Calculated properties

Task: estimate the HSE06-D3(BJ) on r²SCAN+rVV10 geometries result for one P atom on free-standing h-BN monolayer with a four-atom pore (one N plus its three neighbours removed) lined by 6 substitutional O (TS geometry for crossing the membrane).
Answer: total magnetization 3 μB and calculated electronic bandgap at the Gamma point (periodic sheet, 68 atoms) 2.07 eV

Task: estimate the hybrid DFT (HSE06) result for P on Si's site with added H near the interface of SiO2 on Si(001) (2.7 Å into the Si from interface 1) (remark: one site in one model).
Answer: total spin moment in charge state 0 0.00 μB

Task: estimate the hybrid DFT (HSE06) result for interstitial H near the Ge(111)/GeO₂ interface (5.8 Å from interface 1 in a-GeO₂, bonded to 1 O for q = +1 and to 1 O for q = -1) (remark: one site in one model; its depth differs with its charge).
Answer: total spin moment in charge state +1 0.00 μB, closest-neighbor bond length of the H atom, to O, charge state +1 1.017 angstrom and partial charge of the hydrogen atom from intrinsic atomic orbitals, charge state +1 0.40 e

Q: What does hybrid DFT (HSE06) give for an undercoordinated Si site (one dangling bond, three bonds to Si) occupied by B instead of Si near the interface between a film of HfO₂ and its Si(001) substrate (in the silicon layer, 0.7 Å away from interface 2 with HfO₂, bottom (001) face) (remark: one site in one model)?
A: The total spin moment in charge state 0 is 0.00 μB, the closest-neighbor bond length of the B atom, to Si, charge state 0 is 2.012 angstrom and the partial charge of the boron atom from intrinsic atomic orbitals, charge state 0 is -0.49 e.

Q: What does hybrid DFT (HSE06) give for Sn-site Al in free-standing SnO single layer (remark: such sites, shapes and spins missed their lab check)?
A: The μ_spin, net, at charge -1 is 0.0 μB, the Al–O bond length to the nearest neighbor (q = -1) is 1.70 angstrom and the net Bader charge of Al in the -1 charge state is 2.55 e.

Task: estimate the hybrid DFT (HSE06) result for hydrogen at an interstitial site near the junction of orthorhombic-phase HfO₂(100) and amorphous SiO₂ (depth of 6.4 Å in amorphous SiO₂ from interface 1, 1 O neighbor(s) in charge state +1, 1 Si neighbor(s) in charge state -1) (remark: one site in one model).
Answer: total spin moment in charge state +1 0.00 μB, closest-neighbor bond length of the H atom, to O, charge state +1 0.975 angstrom and partial charge of the hydrogen atom from intrinsic atomic orbitals, charge state +1 0.45 e

Q: What does hybrid DFT (HSE06) give for a regular Si-Si bond with added F near the interface of SiO₂ on Si₀.₅Ge₀.₅(001) strained to Si (Si₀.₅Ge₀.₅ side of interface 1, d = 1.6 Å) (remark: one site in one model; its depth differs with its charge)?
A: The total spin moment in charge state -1 is 0.00 μB, the closest-neighbor bond length of the F atom, to Si, charge state -1 is 1.677 angstrom and the partial charge of the fluorine atom from intrinsic atomic orbitals, charge state -1 is -0.58 e.

Q: What does hybrid DFT (HSE06) give for defect complex of an oxygen vacancy and an added fluorine atom near the a-ZrO₂/a-SiO₂ heterointerface (z = 0.3 Å into amorphous ZrO₂, with z = 0 at interface 1) (remark: one site in one model)?
A: The total spin moment in charge state 0 is 1 μB, the closest-neighbor bond length of the F atom, to Si, charge state 0 is 1.615 angstrom, the partial charge of the fluorine atom from intrinsic atomic orbitals, charge state 0 is -0.51 e and the largest Hirshfeld-projected spin on any one atom, an Zr atom, charge state 0 is 0.50 μB.